1. monolayer WS2, one impact of a neutral 5 eV Cl atom, normal incidence, impact parameter 0.49 Å to a topmost S and 1.42 Å to W at 1.6 Å below the top, T = 0 K: RPBE molecular dynamics (remark: not checked against measurements; one trajectory, not a mean) number of the slab's bonds left broken 0.00